Computed values

formula; symmetry; system; functional; remark; net spin moment of the cell [μB]; largest spin moment on one atom [μB]
HgTlAsS3; Cmce; Cd(Tl) defect, with 25% cadmium; HLE17; doubtful: the moment doesn't fit the electron count, so bands are partly filled on this k-mesh; 0.781; 0.231